Simulation summary

rhombohedral barium hexafluorotitanate (11-20) grown on trigonal BaMg2Sb2(0001) by r²SCAN+rVV10 with HSE06 band edges => VBO (film relative to the substrate) -6.30 eV, CBO (film relative to the substrate) -0.82 eV
junction between β-Al1.5Ga0.5O3 and β-Al1.25Ga0.75O3, strained to β-Al1.25Ga0.75O3 (010) by a dielectric-dependent hybrid with spin–orbit coupling => CBO (second layer relative to the first layer) -0.188 eV, calculated Eg(first layer) 7.003 eV, calculated Eg(second layer) 6.737 eV
tetragonal Hg2GeSe4(001) grown on rhombohedral Ba3As2O8(01-15) by r²SCAN+rVV10 with HSE06 band edges => VBO (film relative to the substrate) 2.30 eV, CBO (film relative to the substrate) -2.84 eV
hafnium diboride on an α-Ga2O3(0001) substrate by r²SCAN => interfacial energy σ -1.52 J m⁻²